SbSeS (C2/m, monoclinic) by vdW-DF-C09 → conduction-band effective mass 0.24 m₀
Cu2PbO2 (C2/c), -0.75% biaxial strain in the (001) plane by revPBE+D3(BJ) → conduction-band effective mass 0.42 m₀